Computed values

At the r²SCAN+rVV10 level, a free-standing (101) film of 4 cation layers cut from polar orthorhombic (Pca21) ZrO2 (polar axis c, bare) (remark: not checked against measurements; includes the effect of the field from its faces' net charge; it may have no barrier to the lower form; only metastable) shows an excess energy over the most stable geometry identified for the same slab of 109 meV per cation.

At the r²SCAN+rVV10 level, a free-standing (111) film of 5 cation layers cut from cubic P-43m HfO2 (bare, held to its symmetry) (remark: not checked against measurements; keeps its phase only while its symmetry is held) shows an excess energy over the most stable geometry identified for the same slab of 26 meV per cation.

At the r²SCAN+rVV10 level, a free-standing (101) slab of polar orthorhombic (Pca21) Hf0.5Zr0.5O2 with 7 cation layers (polar axis c, Hf and Zr in alternate planes, bare) (remark: not checked against measurements; includes the effect of the field from its faces' net charge; it may have no barrier to the lower form; only metastable) shows an excess energy over the most stable geometry identified for the same slab of 9 meV per cation.